According to r2SCAN molecular dynamics, the recoil ejection of Ga from the surface of rearranged form of bare β-Ga2O3(010) (kick along the outward normal to the Ga atom, which has 4 Ga-O bonds to the surface and lies 0.29 Å below the highest atom, 1.37 nm² cell at 0 K, one trajectory after a recoil of 14.6 eV) has a magnetic moment from the spin density inside the Ga's atomic spheres at a simulation time of 8.51 fs of 0.00 Bohr magnetons, a magnetic moment from the spin density inside the Ga's atomic spheres at a simulation time of 18 fs of 0.00 Bohr magnetons, a magnetic moment from the spin density inside the Ga's atomic spheres at a simulation time of 26.99 fs of 0.27 Bohr magnetons, a magnetic moment from the spin density inside the Ga's atomic spheres at a simulation time of 38.98 fs of 0.04 Bohr magnetons, a magnetic moment from the spin density inside the Ga's atomic spheres at a simulation time of 51.81 fs of 0.01 Bohr magnetons and a magnetic moment from the spin density inside the Ga's atomic spheres at a simulation time of 63.22 fs of 0.01 Bohr magnetons.